| Crystal | Space group | Functional | Remark | Volume [Å³/atom] |
|---|---|---|---|---|
| ordered BaPb3Se2.5S1.5 | I4/mmm, tetragonal | hybrid DFT (HSE06) | - | 30 |
| NbZrHf2N3 | R3m, rhombohedral | r²SCAN+rVV10+SOC | - | 13 |
| Mo3TeSSe4 | Cm, monoclinic | rev-vdW-DF2 | - | 21 |
| Fe12Si3Ge | Pm-3m | MS2 | doubtful: the cells may be in different spin or electronic states, so their differences needn't come from the stated change | 11 |
| Ir2LaSrGe4 | Amm2, orthorhombic | DFT-PBEsol | - | 21 |
| SrWO4 | P2/c | PET-OMat-S (machine-learned potential) | - | 15 |
| MgZr3Co4 | C2/m | DFT (r2SCAN) | - | 16 |
| PtIrSi | P4/nmm, tetragonal | DFT-PBEsol | - | 15 |